When W8OsSi18 [#139] is calculated with r2SCAN, the incompressibility is 234 GPa.
We ran r2SCAN on the (01-18) surface plane of KSrCaNF2 [#160] and found that its surface energy γ is 0.5 J m-2.
When Cs5Pd7Sc5Te19 [#156] is calculated with r2SCAN+rVV10, the formation energy is -0.9 eV per atom.
We ran r2SCAN on DyPaO4 [R-3m] and found that its incompressibility is 205 GPa.
We ran r2SCANh on AuZn16Ge8Si8As31 [#1] and found that its formation energy is -0.2 eV per atom.
We ran HSE06 on double perovskite Ba2ScNbO6 and found that its theoretical min. direct gap is 4.23 eV and its bandgap calculated with spin–orbit coupling (SOC) is 4.20 eV.
When HgHfO3 [Pnma] is calculated with PBEsol, the volume is 13 Å^3/atom.
When the (111) surface of MnCo2As [Fm-3m] is calculated with r2SCAN, the work function φ is 4.6 eV.